DFT results

an uncharged 180° domain wall in an SnS-type monolayer of Pb2STe (Pb and S above, Pb and Te below), started on a row with an upper metal, two walls per 10 cells / r2SCAN+rVV10 (remark: not checked against measurements; the wall may be at a saddle, and functionals differ widely) / domain wall energy (negative if stripe domains are favored): 22.72 meV/Å / wall width w from the largest gradient between rows: 7.9 Å / maximum polar displacement between domain walls normalized to the single-domain value: 1.08
an uncharged 180° domain wall in an SnS-type monolayer of Ge2SSe (Ge and S above, Ge and Se below), started between two rows, two walls per 6 cells / LDA (remark: not checked against measurements; the wall may be at a saddle, and functionals differ widely) / domain wall energy (negative if stripe domains are favored): 40.24 meV/Å / maximum polar displacement between domain walls normalized to the single-domain value: 0.80
uncharged 180° DW, SnS-type monolayer GeS, at -2% strain along the armchair axis with the other axis held, started between two rows, two walls per 10 cells / GGA-PBEsol (remark: not checked against measurements; the wall may be at a saddle, and functionals differ widely) / domain wall energy (negative if stripe domains are favored): 46.40 meV/Å / wall width w from the largest gradient between rows: 7.1 Å / maximum polar displacement between domain walls normalized to the single-domain value: 0.96
uncharged 180° domain wall in an NbOI2-type monolayer of NbOClBr (Cl and Br on alternate bridges, with the metals paired across Cl), started within a pair of chains, two walls per 2 cells / r2SCAN+rVV10 (remark: not checked against measurements; the wall may be at a saddle, and functionals differ widely) / domain wall energy (negative if stripe domains are favored): 1.18 meV/Å / maximum polar displacement between domain walls normalized to the single-domain value: 0.95
uncharged 180° domain wall in an NbOI2-type monolayer of NbOClI (Cl above, I below), started between two pairs of chains, two walls per 4 cells / r2SCAN+rVV10 (remark: not checked against measurements; the wall may be at a saddle, and functionals differ widely) / domain wall energy (negative if stripe domains are favored): 0.02 meV/Å / wall width w from the largest gradient between rows: 4.2 Å / maximum polar displacement between domain walls normalized to the single-domain value: 1
an uncharged 180° domain wall in an NbOI2-type monolayer of TiOI2, started between two chains, two walls per 2 cells / r2SCAN+rVV10 (remark: not checked against measurements; the wall may be at a saddle, and functionals differ widely) / domain wall energy (negative if stripe domains are favored): 0.35 meV/Å / maximum polar displacement between domain walls normalized to the single-domain value: 1